Calculated properties

MoCo2B4 [Immm] ((101) top surface, current along [010], single crystal with fully diffuse surfaces) was studied in r²SCAN + a Boltzmann size-effect model (remark: not checked against measurements; its bulk resistivity comes from a calculation that missed its lab check), where its thin-film resistivity at 295 K (5 nm thick) equals 17.5 μΩ cm, its thin-film resistivity at 295 K (10 nm thick) equals 13.4 μΩ cm and its thin-film resistivity at 295 K (20 nm thick) equals 11.1 μΩ cm. Nb$_3$B$_4$ [#71] (single-crystalline, (100) top surface, I ∥ [010], specularity parameter p = 0 at all surfaces) was studied in r²SCAN + a Boltzmann size-effect model (remark: not checked against measurements; its bulk resistivity comes from a calculation that missed its lab check), where its thin-film resistivity at 295 K (5 nm thick) equals 25.2 μΩ cm, its thin-film resistivity at 295 K (10 nm thick) equals 17.8 μΩ cm and its thin-film resistivity at 295 K (20 nm thick) equals 13.8 μΩ cm. Within r²SCAN + a Boltzmann size-effect model, MoB [I41/amd] ((101) top surface, current along [010], single crystal with fully diffuse surfaces) (remark: not checked against measurements; its bulk resistivity comes from a calculation that missed its lab check) is found to have a thin-film resistivity at 295 K (5 nm thick) of 22.2 μΩ cm, a thin-film resistivity at 295 K (10 nm thick) of 17.2 μΩ cm and a thin-film resistivity at 295 K (20 nm thick) of 14.5 μΩ cm. Within r²SCAN + a Boltzmann size-effect model, HfAu$_3$ [#59] (top surface (101), transport along [010], monocrystalline, completely diffuse boundary scattering, cell chosen with a < b) (remark: not checked against measurements; its bulk resistivity comes from a calculation that missed its lab check) is found to have a thin-film resistivity at 295 K (5 nm thick) of 23.1 μΩ cm, a thin-film resistivity at 295 K (10 nm thick) of 18.7 μΩ cm and a thin-film resistivity at 295 K (20 nm thick) of 16.4 μΩ cm. Within RPBE + a Boltzmann size-effect model, YCoGe$_2$ [#63] (grain-boundary-free, perfectly rough surfaces (p = 0), orientationally averaged) (remark: not checked against measurements; its bulk resistivity comes from a calculation that missed its lab check) is found to have a thin-film resistivity at 295 K (5 nm thick) of 55.7 μΩ cm, a thin-film resistivity at 295 K (10 nm thick) of 45.4 μΩ cm, a thin-film resistivity at 295 K (20 nm thick) of 40.2 μΩ cm and a thin-film resistivity at 295 K (50 nm thick) of 37.4 μΩ cm. ScPtGa [#62] (single-crystalline, (101) top surface, I ∥ [010], specularity parameter p = 0 at all surfaces) was studied in r²SCAN + a Boltzmann size-effect model (remark: not checked against measurements; its bulk resistivity comes from a calculation that missed its lab check), where its thin-film resistivity at 295 K (5 nm thick) equals 40.3 μΩ cm, its thin-film resistivity at 295 K (10 nm thick) equals 33.6 μΩ cm and its thin-film resistivity at 295 K (20 nm thick) equals 30.2 μΩ cm. TaIr [#51] (single-crystalline, (011) top surface, in-plane current with I ⟂ [01-1], specularity parameter p = 0 at all surfaces) was studied in PBEsol + a Boltzmann size-effect model (remark: not checked against measurements; its bulk resistivity comes from a calculation that missed its lab check; the lattice has imaginary phonons at 295 K in one or more functionals), where its thin-film resistivity at 295 K (5 nm thick) equals 55.3 μΩ cm, its thin-film resistivity at 295 K (10 nm thick) equals 50.0 μΩ cm and its thin-film resistivity at 295 K (20 nm thick) equals 47.4 μΩ cm. Within RPBE + a Boltzmann size-effect model, LuAlSi [#63] (grain-boundary-free, perfectly rough surfaces (p = 0), orientationally averaged) (remark: not checked against measurements; its bulk resistivity comes from a calculation that missed its lab check) is found to have a thin-film resistivity at 295 K (5 nm thick) of 39.9 μΩ cm, a thin-film resistivity at 295 K (10 nm thick) of 29.6 μΩ cm, a thin-film resistivity at 295 K (20 nm thick) of 23.9 μΩ cm and a thin-film resistivity at 295 K (50 nm thick) of 20.5 μΩ cm.